Computed values

reaction in which H₂O₂ oxidizes the Si-Si bond of the silicon model cluster SiH₂(SiH₃)-SiH₃ in water, 1 further explicit water, etchant at 1 mol/L, multistep oxidation; ωB97M-V/SMD//B3LYP-D4 (remark: this method missed its lab check; the change with temperature is unreliable); Gibbs free energy barrier at 80 °C (largest rise from the reactants or any preceding minimum) 146.8 kJ mol⁻¹; lg(k/s⁻¹) per bond from Eyring theory at 80 °C and c(etchant) = 1 mol/L -8.8